| compound | space group | system | method | remark | result |
|---|---|---|---|---|---|
| chalcopyrite ZnSnN2 | I-42d | +0.5% biaxial strain in the (001) plane | HSE06 hybrid DFT | - | lowest ω_opt(Γ) (< 0 if imaginary) 148.0 cm-1 |
| Cu2HgSiS4 | I-42m, no. 121 | - | PET-MAD-S 1.6 (machine-learned potential) | - | elastic modulus C44 37.42 GPa; Poisson's ratio (Voigt–Reuss–Hill average) 0.332; isotropic aggregate VP 4.628 km/s; transverse elastic wave velocity in the polycrystal 2.320 km/s; Debye temperature from elastic wave velocities 289.3 K |
| Lu2AsBi | R-3m, no. 166 | - | DFT (PBEsol) | without LO-TO splitting | highest-frequency Γ mode without LO–TO splitting 172 cm-1 |
| MgCuNiAl | F-43m, no. 216 | - | DFT (PBEsol) | - | bulk modulus B0 119 GPa |
| Zn2Cd4Te5Se | Cm | - | Stillinger-Weber (force field) | - | Hill-averaged shear modulus GH 21.70 GPa; isotropic Young's modulus in the Voigt–Reuss–Hill (VRH) scheme 56.62 GPa; maximum zone-centre phonon frequency ω_max of the modelled cell 284.2 cm-1; Cd6Te5Se–Zn6Te5Se mixing energy (Cm endmembers as reference) 6.143 meV/atom; Poisson's ratio (Voigt–Reuss–Hill average) 0.304; isotropic aggregate VP 3.647 km/s |
| CoRuAg | I4mm, no. 107 | - | DFT (PBEsol) | - | cell volume per atom 13 Å3/atom |
| Fr2AgInCl6 | Fm-3m | - | DFT (PBEsol) | - | enthalpy of formation -1.4 eV/atom |
| Ti6InSb2 | P-62m | - | r²SCAN+SOC | - | calculated bandgap 0.0 eV |
| ordered Sn0.5Si0.5O2 | I41/a, no. 88 | - | r2SCAN meta-GGA | - | crystal density 5.990 g cm⁻³; average distance from each atom to its closest neighbor 1.723 Å; lattice parameter a 4.661 Å; unit-cell edge length c 10.76 Å; average distance from the Sn site to its 8 nearest neighbors 2.200 Å |
| Sr2AuAs | R-3m, no. 166 | - | LDA (VWN) | doubtful: it includes the strain energy of another functional's geometry | relative energy E_rel (reference: Fm-3m structure) 120.5 meV/atom |
| ordered Ta0.5Nb0.5Co2Al3 | I4/mmm, no. 139 | (100) plane strained biaxially by +1% | BEEF-vdW | - | cell volume per atom 13 Å3/atom |
| ordered Ta0.5Nb0.5Mo3 | Amm2, no. 38 | - | HSE06 hybrid DFT | doubtful: it includes the strain energy of another functional's geometry | enthalpy of formation -0.1 eV/atom |
| PbB2ZrS5O | P1, no. 1 | - | TASK | - | me* 0.62 mₑ |
| zinc-blende BeS | - | (111) plane strained biaxially by +2% | r2SCAN meta-GGA | - | cell volume per atom 15 Å3/atom |
| LiAgSO4 | I-4 | - | r2SCAN meta-GGA | - | cell volume per atom 14 Å3/atom |
| In2GaAs2Sb | P-3m1, no. 164 | - | PBEsol+D3 | - | density of states within about 0.2 eV of the Fermi energy 0.483 states/eV per atom |